First-principles data

sX-LDA predicts that SnHgSe2 (tin mercury selenide) [P63mc, no. 186] has a V/N of 30.2 Å^3/atom.

PET-OMat-S (machine-learned potential) gives intermetallic RuNi3Al4 [Im-3m, no. 229] (remark: without LO-TO splitting) a maximum zone-center phonon frequency (no LO-TO splitting) of 389 1/cm.

DFT (PBEsol) gives TbRu2B2 (terbium ruthenium boride) [I4/mmm, no. 139] (-1.5% strain along the [110] axis, no transverse cell relaxation) a net magnetic moment μ of 1.24 Bohr magnetons per atom.

TM predicts that In2AlP2As [P-3m1] has a calculated energy gap of 0.00 eV.

DFT-LDA gives Ti3GaN (titanium gallium nitride) [P4/mbm, no. 127] a D(E) averaged from about 0.4 eV below to about 0.4 eV above E_F of 0.840 states/eV per atom.

MACE-MPA-0 (machine-learned potential) gives Y2ScInN4 (yttrium scandium indium nitride) [Pmmm, no. 47] an E_f of -1.24 eV per atom.

HSE06 hybrid DFT gives Ga2Sc2AlN5 (gallium scandium aluminum nitride) [R3m, no. 160] a CBM effective mass of 0.40 m_e.

r2SCAN+rVV10 predicts that Ba2Sc2AsP [Imma] has a D(E) averaged from about 0.4 eV below to about 0.4 eV above E_F of 0.871 states/eV per atom.

r2SCAN meta-GGA gives CdZn4SeTe4 [R3m] (+1.2% biaxial strain in the (10-10) plane) a calculated minimum direct energy gap of 0.715 eV.

DFT (PBEsol) gives Al3NPSb [P3m1, no. 156] (in the Ga3NPSb lattice) a ⟨d_NN⟩ of 2.205 Å and an average distance from the Al site to its first coordination shell of 2.318 Å.

DFT (PBEsol) predicts that Zr2CdC (zirconium cadmium carbide) [P63/mmc, no. 194] has a calculated energy gap of 0.00 eV.

HSE06 hybrid DFT predicts that Mg5ZnO6 (magnesium zinc oxide) [P-3m1, no. 164] (P = 10 GPa) has a calculated energy gap of 5.80 eV.

MACE-MPA-0 (machine-learned potential) gives Ga2B4As3Bi3 [P3m1, no. 156] (remark: without LO-TO splitting) a maximum zone-center phonon frequency (no LO-TO splitting) of 463 1/cm.

HSE06 hybrid DFT gives Hf2CSn MAX phase (sheared by +4.5% between the [1-100] and [0001] axes) a D(E) averaged from about 0.2 eV below to about 0.2 eV above E_F of 0.291 states/eV per atom, an elastic strain energy of 11.57 meV/atom and a shearing stress (τ) of 4.675 GPa.

HSE06 hybrid DFT predicts that Pb2SnSTeSe [Imm2] has an E_f of -0.44 eV per atom.

MACE-MPA-0 (machine-learned potential) predicts that Hf3ZrC2S2 [P3m1, no. 156] has a G_Hill of 112.5 GPa, a Young's modulus (Voigt–Reuss–Hill average) of 278.7 GPa, an elastic stiffness coefficient c11 of 349.3 GPa, an elastic stiffness coefficient c12 of 110.8 GPa, an elastic stiffness coefficient c13 of 99.61 GPa and an elastic stiffness coefficient c33 of 286.2 GPa.